DFT results

With ωB97M-V/C-PCM//B3LYP-D4, we obtain for Hf-O bond breaking by NH$_3$(aq) in HfO$_2$ modeled as a Hf(OH)$_3$-OHf(OH)$_3$ cluster (3 added explicit waters, c(etchant) = 1 mol/L, via initial addition of the new group to the metal) (remark: this method missed its lab check; includes the metal's uptake of water; the metal may hold too few waters; forms with a further bridge, which can be much lower, were left out) a G(reactant complex) − G(separated reactants) at 25 °C of -119.7 kJ/mol, an activation free energy from the separated reactants to the first transition state (Hf–N bond formation) at 25 °C of -107.1 kJ/mol, a Gibbs energy with respect to the infinitely separated reactants of the intermediate with the bond intact and a new group other than water coordinated to the metal at 25 °C of -165.1 kJ/mol, a G(TS2) − G(separated reactants) for the Hf–O bond-breaking step at 25 °C of -86.1 kJ/mol and a ΔG(separated reactants → product complex) at 25 °C of -104.5 kJ/mol.
With r2SCAN-D4/SMD//B3LYP-D4, we obtain for the attack by the O atom of aqueous NH$_2$OH on SnO$_2$ (modeled by the Sn(OH)$_3$-OSn(OH)$_3$ cluster) with rupture of the Sn–O bond (3 added explicit waters, c(etchant) = 1 mol/L, via initial addition of the new group to the metal) (remark: this method missed its lab check; includes the metal's uptake of water; the metal may hold too few waters; forms with a further bridge, which can be much lower, were left out) a G(reactant complex) − G(separated reactants) at 25 °C of -100.0 kJ/mol, an activation free energy from the separated reactants to the first transition state (Sn–O bond formation) at 25 °C of -65.1 kJ/mol, a Gibbs energy change at 25 °C from the separated reactants to the first intermediate (bond uncleaved, metal bearing a new group other than water) of -80.1 kJ/mol, a ΔG(separated reactants → TS2) at 25 °C with 2 H transfers in TS2 of -85.0 kJ/mol, a G$_{rel}$ of intermediate 2 after coordination of a new non-water ligand to the metal and before bond cleavage (25 °C, reference: separated reactants) of -110.4 kJ/mol and a relative free energy of TS3 (2 H transfers, 25 °C, isolated reactants = 0) of -68.2 kJ/mol.
With LC-ωPBE-D3(BJ)/SMD//B3LYP-D4, we obtain for water attack on cluster-modeled SiGe (SiH$_2$(OH)-Ge(SiH$_3$)$_3$) with Si-Ge bond rupture in aqueous solution (+3 explicit H2O, pure H2O, associative) (remark: this method missed its lab check) a G(reactant complex) − G(separated reactants) at 25 °C of 14.1 kJ/mol, a ΔG(INT1, adduct) at 25 °C relative to separated reactants of 52.3 kJ/mol, a free energy of the second transition state (Si–Ge bond breaking and hydrogen transfer) with respect to the isolated reactants at 25 °C of 74.2 kJ/mol, a ΔG(IM2) relative to isolated reactants (bond cleaved, new group on central atom, T = 25 °C) of 52.6 kJ/mol, a ΔG(TS3, H transfer) vs. separated reactants at 25 °C of 54.5 kJ/mol and a ΔG(separated reactants → product complex) at 25 °C of -51.5 kJ/mol.
With r2SCAN-D4/SMD//B3LYP-D4, we obtain for the solution-phase Si-Si bond oxidation of Si(OH)$_3$-SiH$_3$ (Si cluster model, oxidizer: H$_2$O$_2$, solvent: water) (microsolvated by 2 additional H2O, c(etchant) = 1 mol/L, oxidation in multiple steps) (remark: this method missed its lab check) a G(reactant complex) − G(separated reactants) at 25 °C of 13.6 kJ/mol, a ΔG(INT1, adduct) at 25 °C relative to separated reactants of 62.4 kJ/mol, a G$_{rel}$ of intermediate 2 (adduct, 25 °C, reference: reactants at infinite separation) of 47.5 kJ/mol, a Gibbs energy of the third transition state relative to the separated reactants (Si-O forms, Si-Si breaks, O-O breaks and H transfer, 25 °C) of 46.3 kJ/mol and a ΔG(separated reactants → product complex) at 25 °C of -532.0 kJ/mol.
Calculations on the aqueous cleavage of the Sn-O bond of Sn(OH)3-OSn(OH)3 (a cluster model of SnO2) by F⁻ (6 further explicit waters, etchant at 1 mol/L, a path on which the metal first binds the new group) with LC-ωPBE-D3(BJ)/SMD//B3LYP-D4 (remark: this method missed its lab check; includes the metal's uptake of water; the metal may hold too few waters; forms with a further bridge, which can be much lower, were left out) yield a G(reactant complex) − G(separated reactants) at 25 °C of -112.5 kJ/mol, a G(TS1) − G(separated reactants) for Sn–F bond formation with H transfer at 25 °C of -69.3 kJ/mol, a Gibbs energy change at 25 °C from the separated reactants to the first intermediate (bond uncleaved, metal bearing a new group other than water) of -134.4 kJ/mol, a free energy of the hydrogen-transfer transition state TS2 with respect to the isolated reactants at 25 °C of -64.3 kJ/mol, a G$_{rel}$ of intermediate 2 after coordination of a new non-water ligand to the metal and before bond cleavage (25 °C, reference: separated reactants) of -69.0 kJ/mol and a ΔG(separated reactants → product complex) at 25 °C of -95.1 kJ/mol.
With ωB97M-V/SMD//B3LYP-D4, we obtain for the aqueous cleavage of the Si-Cl bond of Si(OSiH3)(OH)2-Cl (a cluster model of SiO2 with leftover Cl) by water (helped by HF) (3 additional explicit water molecules, 1 M etchant, associative mechanism) (remark: this method missed its lab check) a G(reactant complex) − G(separated reactants) at 25 °C of 19.6 kJ/mol, a G(TS1) − G(separated reactants) for Si–O bond formation with H transfer at 25 °C of 45.1 kJ/mol, a ΔG(INT) vs. separated reactants (adduct, 25 °C) of 30.5 kJ/mol, a free energy of the second transition state (Si–Cl bond breaking and hydrogen transfer) with respect to the isolated reactants at 25 °C of 32.0 kJ/mol and a ΔG(separated reactants → product complex) at 25 °C of -10.7 kJ/mol.
With ωB97M-V/SMD//B3LYP-D4, we obtain for the aqueous cleavage of the Si-O bond of Si(C2H5)(OH)2-OSiH3 (a cluster model of a low-k film or a silane's monolayer) by water (helped by H3PO4) (3 further explicit waters, etchant at 1 mol/L, associative path) (remark: this method missed its lab check) a G(reactant complex) − G(separated reactants) at 25 °C of 19.9 kJ/mol, an activation free energy from the separated reactants to the first transition state (Si–O bond formation) at 25 °C of 74.6 kJ/mol, a ΔG(INT) vs. separated reactants (adduct, 25 °C) of 72.5 kJ/mol, a Gibbs free energy of TS2 (Si–O bond cleavage with 2 H transfers) relative to the separated reactants at 25 °C of 100.3 kJ/mol and a ΔG(separated reactants → product complex) at 25 °C of 48.1 kJ/mol.
With r2SCAN-D4/SMD//B3LYP-D4, we obtain for the aqueous cleavage of the Si-O bond of Si(CH3)-O at a corner of the cage Si4O6, whose other corners bear H (a cluster model of a low-k organosilicate) by HF (3 further explicit waters, etchant at 1 mol/L, associative path) (remark: this method missed its lab check) a G(reactant complex) − G(separated reactants) at 25 °C of 31.9 kJ/mol, a G(TS1) − G(separated reactants) for Si–F bond formation with H transfer at 25 °C of 54.7 kJ/mol, a ΔG(INT) vs. separated reactants (adduct, 25 °C) of 50.1 kJ/mol and a ΔG(separated reactants → product complex) at 25 °C of -52.6 kJ/mol.
Calculations on the Si(NHSiH$_3$)$_2$F-NHSiH$_3$ + NH$_3$ reaction in water (Si–N bond breaking, silicon nitride cluster model) (3 additional explicit water molecules, 1 M etchant, associative mechanism) with LC-ωPBE-D3(BJ)/SMD//B3LYP-D4 (remark: this method missed its lab check) yield a G(reactant complex) − G(separated reactants) at 25 °C of 29.2 kJ/mol, a G(TS1) − G(separated reactants) for Si–O bond formation with H transfer at 25 °C of 63.9 kJ/mol, a ΔG(INT1, adduct) at 25 °C relative to separated reactants of 24.1 kJ/mol, a free energy of the hydrogen-transfer transition state TS2 with respect to the isolated reactants at 25 °C of 41.1 kJ/mol, a G$_{rel}$ of intermediate 2 (adduct, 25 °C, reference: reactants at infinite separation) of 18.8 kJ/mol and a TS3 free energy referenced to the free reactants (Si-N bond making, 25 °C) of 78.9 kJ/mol.
Calculations on the aqueous cleavage of the Al-O bond of [Al(OH)3-OSi(OH)3]⁻ (a cluster model of a silicate of Al) by H2O2 (keeping its O-O bond) (3 further explicit waters, etchant at 1 mol/L, a path on which the metal first binds the new group) with LC-ωPBE-D3(BJ)/SMD//B3LYP-D4 (remark: this method missed its lab check; includes the metal's uptake of water; the metal may hold too few waters; forms with a further bridge, which can be much lower, were left out) yield a G(reactant complex) − G(separated reactants) at 25 °C of -0.4 kJ/mol, a Gibbs free energy of the first transition state (Al-O bond formation and 3 H transfers) relative to the separated reactants at 25 °C of 71.8 kJ/mol, a Gibbs energy change at 25 °C from the separated reactants to the first intermediate (bond uncleaved, metal bearing a new group other than water) of 13.3 kJ/mol, a ΔG(separated reactants → TS2) at 25 °C with 2 H transfers in TS2 of 70.9 kJ/mol, a G$_{rel}$ of intermediate 2 after coordination of a new non-water ligand to the metal and before bond cleavage (25 °C, reference: separated reactants) of 56.8 kJ/mol and a ΔG(separated reactants → product complex) at 25 °C of 31.6 kJ/mol.
With PBE0-D3(BJ)/SMD//B3LYP-D4, we obtain for rupture of the Si–O bond of SiF$_3$-OSi(OH)$_3$ (a molecular model of SiO$_2$) on water attack assisted by 1,2-diaminoethane in aqueous medium (3 additional explicit water molecules, 1 M etchant, associative mechanism) (remark: this method missed its lab check) a G(reactant complex) − G(separated reactants) at 25 °C of -15.6 kJ/mol, an activation free energy from the separated reactants to the first transition state (Si–O bond formation) at 25 °C of 0.7 kJ/mol, a ΔG(INT1, adduct) at 25 °C relative to separated reactants of -16.7 kJ/mol, a ΔG(separated reactants → TS2) at 25 °C with 2 H transfers in TS2 of -13.8 kJ/mol, a G$_{rel}$ of intermediate 2 (adduct, 25 °C, reference: reactants at infinite separation) of -65.7 kJ/mol and a ΔG(TS3) vs. separated reactants (Si–O formation, H transfer, 25 °C) of -19.5 kJ/mol.
With ωB97M-V/C-PCM//B3LYP-D4, we obtain for Si-O bond cleavage in Si(OH)$_3$-OH by HF$_2$⁻ in aqueous solution (3 additional explicit water molecules, 1 M etchant, associative mechanism) (remark: this method missed its lab check) a G(reactant complex) − G(separated reactants) at 25 °C of 5.0 kJ/mol, a G(TS1) − G(separated reactants) for Si–F bond formation with H transfer at 25 °C of 52.0 kJ/mol, a ΔG(INT1, adduct) at 25 °C relative to separated reactants of 22.7 kJ/mol, a ΔG(separated reactants → TS2) at 25 °C with 2 H transfers in TS2 of 37.6 kJ/mol, a G$_{rel}$ of intermediate 2 (adduct, 25 °C, reference: reactants at infinite separation) of 24.0 kJ/mol and a free energy of the third transition state (Si-O bond breaking) with respect to the isolated reactants at 25 °C of 27.6 kJ/mol.
Calculations on the aqueous cleavage of the Sn-O bond of Sn(OH)3-OIn(OH)2(H2O) (a cluster model of an oxide of In, Ga, Zn or Sn, such as IGZO or ITO) by oxalic acid (3 further explicit waters, etchant at 1 mol/L, a path on which the metal first binds the new group) with r2SCAN-D4/SMD//B3LYP-D4 (remark: this method missed its lab check; includes the metal's uptake of water; the metal may hold too few waters; forms with a further bridge, which can be much lower, were left out) yield a G(reactant complex) − G(separated reactants) at 25 °C of -32.5 kJ/mol, a Gibbs energy with respect to the infinitely separated reactants of the intermediate with the bond intact and a new group other than water coordinated to the metal at 25 °C of -79.5 kJ/mol, a G(TS2) − G(separated reactants) for the Sn–O bond-breaking step at 25 °C of -12.2 kJ/mol and a ΔG(separated reactants → product complex) at 25 °C of -29.6 kJ/mol.
With PBE0-D3(BJ)/SMD//B3LYP-D4, we obtain for Ge-Si bond oxidation in an aqueous medium with HO$_2$⁻ as the oxidant (SiGe represented by a Ge(OH)$_3$-SiH$_3$ cluster) (microsolvated by 3 additional H2O, c(etchant) = 1 mol/L, oxidation in multiple steps) (remark: this method missed its lab check) a G(reactant complex) − G(separated reactants) at 25 °C of -5.8 kJ/mol, an activation free energy from the separated reactants to the first transition state (Si–O bond formation) at 25 °C of 16.2 kJ/mol, a ΔG(IM1) vs. separated reactants (bond intact, 25 °C) of 1.9 kJ/mol, a G(TS2) − G(separated reactants) for the Ge–Si bond-breaking step at 25 °C of 11.7 kJ/mol, a ΔG of IM2 relative to isolated reactants at 25 °C (bond broken, vacated site empty) of -40.6 kJ/mol and a ΔG(TS3) vs. separated reactants (Si–O formation, H transfer, 25 °C) of -6.7 kJ/mol.
With PBE0-D3(BJ)/SMD//B3LYP-D4, we obtain for the aqueous WO$_2$(OH)-OWO$_2$OH + F⁻ reaction (W–O cleavage, WO$_3$ cluster model) (3 added explicit waters, c(etchant) = 1 mol/L, via initial addition of the new group to the metal) (remark: this method missed its lab check; includes the metal's uptake of water; the metal may hold too few waters; forms with a further bridge, which can be much lower, were left out) a G(reactant complex) − G(separated reactants) at 25 °C of -46.9 kJ/mol, a G(TS1) − G(separated reactants) for W–F bond formation with H transfer at 25 °C of -18.9 kJ/mol, a Gibbs energy change at 25 °C from the separated reactants to the first intermediate (bond uncleaved, metal bearing a new group other than water) of -59.6 kJ/mol, a free energy of the hydrogen-transfer transition state TS2 with respect to the isolated reactants at 25 °C of -35.2 kJ/mol, a G$_{rel}$ of intermediate 2 after coordination of a new non-water ligand to the metal and before bond cleavage (25 °C, reference: separated reactants) of -38.1 kJ/mol and a free energy of the third transition state (W-O bond breaking) with respect to the isolated reactants at 25 °C of -26.4 kJ/mol.
With PBE0-D3(BJ)/SMD//B3LYP-D4, we obtain for Si-O bond breaking by HF(aq) in SiO$_2$ modeled as a Si(OH)$_2$F-OSi(OH)$_3$ cluster (3 additional explicit water molecules, 1 M etchant, associative mechanism) (remark: this method missed its lab check) a G(reactant complex) − G(separated reactants) at 25 °C of 1.5 kJ/mol, an activation free energy from the separated reactants to the first transition state (Si–F bond formation) at 25 °C of 35.2 kJ/mol, a ΔG(INT1, adduct) at 25 °C relative to separated reactants of 15.7 kJ/mol, a free energy of the hydrogen-transfer transition state TS2 with respect to the isolated reactants at 25 °C of 36.2 kJ/mol, a G$_{rel}$ of intermediate 2 (adduct, 25 °C, reference: reactants at infinite separation) of 33.9 kJ/mol and a free energy of the third transition state (Si-O bond breaking) with respect to the isolated reactants at 25 °C of 42.0 kJ/mol.
Calculations on the aqueous cleavage of the Si-O bond of SiF3-OB(OH)3⁻ (a cluster model of borosilicate glass) by water (helped by H3PO4) (3 additional explicit water molecules, 1 M etchant, associative mechanism) with r2SCAN-D4/SMD//B3LYP-D4 (remark: this method missed its lab check) yield a G(reactant complex) − G(separated reactants) at 25 °C of -11.2 kJ/mol, an activation free energy from the separated reactants to the first transition state (Si–O bond formation) at 25 °C of 12.1 kJ/mol, a ΔG(INT1, adduct) at 25 °C relative to separated reactants of -1.1 kJ/mol, a free energy of the hydrogen-transfer transition state TS2 with respect to the isolated reactants at 25 °C of 6.3 kJ/mol, a G$_{rel}$ of intermediate 2 (adduct, 25 °C, reference: reactants at infinite separation) of -10.5 kJ/mol and a ΔG(TS3, H transfer) vs. separated reactants at 25 °C of -5.8 kJ/mol.
Calculations on the aqueous cleavage of the Ga-O bond of [Ga(OH)3-OSi(OH)3]⁻ (a cluster model of a silicate of Ga) by HF (3 further explicit waters, etchant at 1 mol/L, a path on which the metal first binds the new group) with ωB97M-V/C-PCM//B3LYP-D4 (remark: this method missed its lab check; includes the metal's uptake of water; the metal may hold too few waters; forms with a further bridge, which can be much lower, were left out) yield a G(reactant complex) − G(separated reactants) at 25 °C of -11.7 kJ/mol, an activation free energy from the separated reactants to the first transition state (Ga–F bond formation) at 25 °C of 18.8 kJ/mol, a Gibbs energy change at 25 °C from the separated reactants to the first intermediate (bond uncleaved, metal bearing a new group other than water) of -35.3 kJ/mol, a ΔG(separated reactants → TS2) at 25 °C with 2 H transfers in TS2 of 20.0 kJ/mol, a G$_{rel}$ of intermediate 2 after coordination of a new non-water ligand to the metal and before bond cleavage (25 °C, reference: separated reactants) of -11.3 kJ/mol and a ΔG(separated reactants → product complex) at 25 °C of -17.9 kJ/mol.
Calculations on the aqueous cleavage of the Ge-Ge bond of GeF3-GeH3 (a cluster model of germanium) by HF2⁻ (3 further explicit waters, etchant at 1 mol/L, associative path) with PBE0-D3(BJ)/SMD//B3LYP-D4 (remark: this method missed its lab check) yield a G(reactant complex) − G(separated reactants) at 25 °C of 29.3 kJ/mol, a ΔG(INT1, adduct) at 25 °C relative to separated reactants of 3.9 kJ/mol, a free energy of the second transition state (Ge–F bond formation and hydrogen transfer) with respect to the isolated reactants at 25 °C of 20.2 kJ/mol, a G$_{rel}$ of intermediate 2 (adduct, 25 °C, reference: reactants at infinite separation) of 18.9 kJ/mol, a Gibbs energy of the third transition state relative to the separated reactants (Ge-Ge breaks, 25 °C) of 134.0 kJ/mol and a G(Int3) − G(separated reactants) at 25 °C (Int3: bond cleaved, new group on the centre) of 117.6 kJ/mol.
Calculations on aqueous Si-O scission with OH⁻ as the etching species (SiF$_3$-OSi(OH)F$_2$ cluster for SiO$_2$) (3 additional explicit water molecules, 1 M etchant, associative mechanism) with ωB97M-V/C-PCM//B3LYP-D4 (remark: this method missed its lab check) yield a G(reactant complex) − G(separated reactants) at 25 °C of -47.5 kJ/mol, a ΔG(INT1, adduct) at 25 °C relative to separated reactants of -62.1 kJ/mol, a ΔG(separated reactants → TS2) at 25 °C with 3 H transfers in TS2 of -54.0 kJ/mol, a G$_{rel}$ of intermediate 2 (adduct, 25 °C, reference: reactants at infinite separation) of -108.1 kJ/mol, a TS3 free energy referenced to the free reactants (Si-O bond making, 25 °C) of -79.6 kJ/mol and a G$_{rel}$ of the 3rd intermediate (adduct, T = 25 °C, zero at isolated reactants) of -84.3 kJ/mol.
With ωB97M-V/C-PCM//B3LYP-D4, we obtain for aqueous-phase HF$_2$⁻ attack cleaving the B–O linkage of a B(OH)$_2$-OSi(OH)$_3$ cluster representing borosilicate glass (3 additional explicit water molecules, 1 M etchant, associative mechanism) (remark: this method missed its lab check) a G(reactant complex) − G(separated reactants) at 25 °C of -1.4 kJ/mol, a G(TS1) − G(separated reactants) for B–F bond formation with H transfer at 25 °C of 36.3 kJ/mol, a ΔG(INT1, adduct) at 25 °C relative to separated reactants of 6.2 kJ/mol, a free energy of the hydrogen-transfer transition state TS2 with respect to the isolated reactants at 25 °C of 16.3 kJ/mol, a G$_{rel}$ of intermediate 2 (adduct, 25 °C, reference: reactants at infinite separation) of 6.5 kJ/mol and a Gibbs free energy change from the isolated reactants to the third transition state (coupled B-O cleavage and H transfer) at 25 °C of 31.5 kJ/mol.
Calculations on the Ge-Sn oxidation reaction of GeH$_3$-SnH$_3$ (a molecular model of GeSn) with aqueous peroxyacetic acid (one-step oxidation, [etchant] = 1 M, 3 extra explicit H2O) with PBE0-D3(BJ)/SMD//B3LYP-D4 (remark: this method missed its lab check) yield a G(reactant complex) − G(separated reactants) at 25 °C of 21.1 kJ/mol, a Gibbs energy of activation Δ‡G at 25 °C referenced to the separated reactants (Ge–O and Sn–O bond making, Ge–Sn and O–O bond breaking) of 117.9 kJ/mol and a ΔG(separated reactants → product complex) at 25 °C of -326.4 kJ/mol.
Calculations on the aqueous cleavage of the Hf-O bond of Hf(OH)3-OAl(OH)2(H2O) (a cluster model of doped or mixed HfO2) by H2O2 (keeping its O-O bond) (3 added explicit waters, c(etchant) = 1 mol/L, via initial addition of the new group to the metal) with LC-ωPBE-D3(BJ)/SMD//B3LYP-D4 (remark: this method missed its lab check; includes the metal's uptake of water; the metal may hold too few waters; forms with a further bridge, which can be much lower, were left out) yield a G(reactant complex) − G(separated reactants) at 25 °C of -80.3 kJ/mol, an activation free energy from the separated reactants to the first transition state (Hf–O bond formation) at 25 °C of -30.7 kJ/mol, a Gibbs energy change at 25 °C from the separated reactants to the first intermediate (bond uncleaved, metal bearing a new group other than water) of -63.9 kJ/mol, a free energy of the hydrogen-transfer transition state TS2 with respect to the isolated reactants at 25 °C of -55.2 kJ/mol, a G$_{rel}$ of intermediate 2 after coordination of a new non-water ligand to the metal and before bond cleavage (25 °C, reference: separated reactants) of -82.2 kJ/mol and a relative Gibbs energy of transition state 3 (Hf-O formation and 3 H transfers, separated reactants = 0, 25 °C) of -55.7 kJ/mol.
Calculations on the aqueous cleavage of the Si-N bond of Si(SiH3)(NH2)2-NHSiH3 (a cluster model of silicon-rich nitride) by H3PO4 (3 further explicit waters, etchant at 1 mol/L, associative path) with ωB97M-V/C-PCM//B3LYP-D4 (remark: this method missed its lab check) yield a G(reactant complex) − G(separated reactants) at 25 °C of 5.6 kJ/mol, a ΔG(INT1, adduct) at 25 °C relative to separated reactants of -50.9 kJ/mol, a ΔG(separated reactants → TS2) at 25 °C with 2 H transfers in TS2 of -9.0 kJ/mol, a G$_{rel}$ of intermediate 2 (adduct, 25 °C, reference: reactants at infinite separation) of -30.1 kJ/mol, a relative free energy of TS3 (3 H transfers, 25 °C, isolated reactants = 0) of 27.8 kJ/mol and a G$_{rel}$ of the 3rd intermediate (adduct, T = 25 °C, zero at isolated reactants) of -28.3 kJ/mol.